Crystal, Space group, Method, Remark, Magnetic moment per atom [Bohr magnetons per atom]
beta-TaON, "P2₁/c, no. 14", r²SCAN, -, 0.00
ReBe₂B, "P3̄m1, no. 164", GGA-PBEsol, -, 0.00
NaMg₄AlP₄, "P3̄m1, no. 164", LAK, -, 0.00
LiInW₂O₈, "C2/c, no. 15", r²SCAN, -, 0.00
RbBa₃Bi₄O₁₂, "Im3̄m, no. 229", r²SCAN, -, 0.00
KNaSiF6, P312, r²SCAN+rVV10, -, 0.00
BaTeO₃, "Pm3̄m, no. 221", r²SCAN+rVV10, -, 0.00
Lu₃Pd₂CuAl₃, "P6̄2m, no. 189", r²SCAN, -, 0.00
VO(AsO4), P4/n, r²SCAN+rVV10, -, 0.00
TlYS₂, "R3̄m, no. 166", r²SCAN+rVV10, -, 0.00
In₄AlF₇, "I4̄, no. 82", optB86b-vdW, -, 0.00
SbOI, "Pnma, no. 62", r²SCAN+D4, -, 0.00
Zr₃Mo₂Al₃B, "P6₃/mcm, no. 193", r²SCAN, -, 0.00
Zr₂S₃Cl, "P3m1, no. 156", rev-vdW-DF2, -, 0.00
C₄H₇N₅, "Cm, no. 8", HSE06+D3, -, 0.00
Na₃PbF₆, "R3, no. 146", rev-vdW-DF2, the magnetic order is undecided, 0.08
Sm3NbO7, C2221, r²SCAN, 4f moments left out, 0.00
Sr₂Ca₂SnSe₅, "C2, no. 5", r²SCAN, -, 0.00
Hf₃NbPb₂C₂, "P3m1, no. 156", r²SCAN, -, 0.00
ScGa3Al2, P4mm, r²SCAN, -, 0.00
LiBeP, "P6₃mc, no. 186", r²SCAN+rVV10, -, 0.00
Ba2Sc2O5, Pbam, r²SCAN, -, 0.00
MgIr₆, "R3̄, no. 148", r²SCAN, -, 0.00
BaTiO₃, "Cmc2₁, no. 36", r²SCAN+rVV10, -, 0.00
NaSrBiF₆, "Imm2, no. 44", r²SCAN, -, 0.00
PtB, "P3̄m1, no. 164", GGA-PBE, -, 0.00
KAlTe2, I4/mcm, r²SCAN, -, 0.00
Pd₆As, "P4/mmm, no. 123", r²SCAN, -, 0.00
Sc2Ir5GaB2, P4/mbm, r²SCAN, -, 0.00
AgTmTe2, P-421m, r²SCAN+rVV10, 4f moments left out, 0.00
Hg₂BO₃, "P1̄, no. 2", r²SCAN+D4, -, 0.00
Tl₂Se₃Cl₂, "P2, no. 3", r²SCAN+rVV10, -, 0.00